First-principles data

At the GGA-PBEsol level, Pt4NiAg [P4/mmm, no. 123] shows a net moment of 0.23 μB per atom.